gas-phase dissociative ionization e⁻ + SnH(OMe) → SnH + OCH3⁺ (rearranged) + 2 e⁻ by r²SCAN-D4//ωB97X-D3(BJ) (remark: not checked against measurements) -> thermochemical threshold at 0 K 10.57 eV
dissociative electron ionisation of an isolated SiH<sub>2</sub>Br molecule giving neutral SiHBr, H⁺ and 2 outgoing electrons by PBE0-D3(BJ)//ωB97X-D3(BJ) (remark: not checked against measurements) -> thermochemical threshold at 0 K 16.21 eV
electron-attachment-induced cleavage of vapor-phase GaH<sub>3</sub>(PH<sub>3</sub>) into neutral GaH<sub>2</sub>(PH<sub>3</sub>) and the atomic hydrogen anion by CCSD(T)//ωB97X-D3(BJ) (remark: not checked against measurements) -> thermochemical threshold at 0 K 2.73 eV
Ge⁺ + SiH<sub>3</sub>⁻ ion-pair channel in electron collisions with gas-phase Ge(SiH<sub>3</sub>) by B2GP-PLYP-D3(BJ)//ωB97X-D3(BJ) (remark: not checked against measurements) -> thermochemical threshold at 0 K 8.82 eV
dissociative attachment process e + MoHF<sub>4</sub> → F + MoHF<sub>3</sub>⁻ in the gas phase by r²SCAN-D4//ωB97X-D3(BJ) (remark: not checked against measurements) -> thermochemical threshold at 0 K 2.80 eV
the gas-phase dissociative electron attachment e⁻ + EtPO3H2 → PO(OH)2 + C2H5⁻, parent molecule: ethylphosphonic acid by PBE0-D3(BJ)//ωB97X-D3(BJ) (remark: not checked against measurements) -> thermochemical threshold at 0 K 4.12 eV
electron-attachment-induced cleavage of vapor-phase MgClI into neutral MgI and the atomic chlorine anion by ωB97M-V//ωB97X-D3(BJ) (remark: not checked against measurements) -> thermochemical threshold at 0 K 1.18 eV
reaction AlH(NCO)(g) + e⁻ → Al(NCO)⁺(g) + H(g) + 2e⁻ by B2GP-PLYP-D3(BJ)//ωB97X-D3(BJ) (remark: not checked against measurements) -> thermochemical threshold at 0 K 10.56 eV
gas-phase dissociative ionization e⁻ + CF3OCHF2 → CF3O⁺ (much stretched) + CHF2 + 2 e⁻, parent molecule: difluoromethyl trifluoromethyl ether by ωB97M-V//ωB97X-D3(BJ) (remark: DFT may falsely share the charge between the ion's pieces) -> thermochemical threshold at 0 K 17.28 eV
gas-phase ion-pair formation e⁻ + C6F14 → n-C4F9⁺ + C2F5⁻ + e⁻, parent molecule: perfluorohexane by PBE0-D3(BJ)//ωB97X-D3(BJ) (remark: not checked against measurements) -> thermochemical threshold at 0 K 10.72 eV
the gas-phase dissociative electron attachment e⁻ + BiBr → Bi + Br⁻ by B2GP-PLYP-D3(BJ)//ωB97X-D3(BJ) (remark: not checked against measurements) -> thermochemical threshold at 0 K -0.58 eV
gas-phase dissociative electron attachment e⁻ + Cu(NHMe) → Cu⁻ + NHMe by PBE0-D3(BJ)//ωB97X-D3(BJ) (remark: not checked against measurements) -> thermochemical threshold at 0 K 0.89 eV
dissociative electron ionisation of an isolated ReO<sub>2</sub>F molecule giving neutral ReOF, O⁺ and 2 outgoing electrons by r²SCAN-D4//ωB97X-D3(BJ) (remark: not checked against measurements) -> thermochemical threshold at 0 K 20.83 eV
gas-phase ion-pair formation e⁻ + EtCOMe → CH3C(O)CH2⁺ (rearranged) + CH3⁻ + e⁻, parent molecule: 2-butanone by ωB97M-V//ωB97X-D3(BJ) (remark: not checked against measurements) -> thermochemical threshold at 0 K 10.26 eV
dissociative attachment process e + CF<sub>3</sub>COOH → H + CF<sub>3</sub>CO<sub>2</sub>⁻ in the gas phase, parent molecule: trifluoroacetic acid by PBE0-D3(BJ)//ωB97X-D3(BJ) (remark: not checked against measurements) -> thermochemical threshold at 0 K 0.37 eV
the gas-phase dissociative electron attachment e⁻ + GaMeBr2 → GaMeBr + Br⁻ by r²SCAN-D4//ωB97X-D3(BJ) (remark: not checked against measurements) -> thermochemical threshold at 0 K 0.44 eV